DFT results

r2SCAN gives the AlB₂N₃ (010) surface (Cc) (4.0-Å-thick slab) a surface formation energy of 2.68 J/m^2.

PET-OMat-S (machine-learned potential) gives the GeSi₃C₃Sn (11-20) surface (P3m1) (5.1-Å-thick slab) a surface formation energy of 1.09 J/m^2.

PBE gives the Zr₂Al (101) surface (I4/mcm) (4.2-Å-thick slab) a surface formation energy of 1.65 J/m^2.

CHGNet 0.3.0 (machine-learned potential) gives the CaMnSn (100) surface (P4/nmm) (4.4-Å-thick slab) (remark: not the ground state) a surface formation energy of 0.65 J/m^2.

PBE gives the (100) surface of ScCo2Si2 (I4/mmm) (3.7 Å film) (remark: doubtful: it includes the strain energy of another functional's geometry) a surface formation energy of 2.16 J/m^2.

PET-OMat-S (machine-learned potential) gives the (100) facet of LuNi₂B₂C (lutetium nickel borocarbide) (I4/mmm) (6.9-Å-thick slab) a surface formation energy of 2.12 J/m^2.

PET-MAD-S 1.6 (machine-learned potential) predicts that the Heusler LuCu₂In (110) surface (Fm-3m) (7.0-Å-thick slab) has a surface formation energy of 1.41 J/m^2.

r2SCAN predicts that the Mo₅As₄ (110) surface (I4/m) (6.8-Å-thick slab) (remark: doubtful: it includes the strain energy of another functional's geometry) has a surface formation energy of 1.18 J/m^2.